Calculated properties

zircon-type HfSiO4, substitutional titanium on the hafnium site, charge -2, spin 1, about Cs symmetry, nucleus: Hf with 8 O at 2.06 to 2.36 Å, 3.51 Å from the atom with the most spin | DD-PBE0 on HSE06 geometries | integrated spin magnetization in the atom's Voronoi volume 0.004 electrons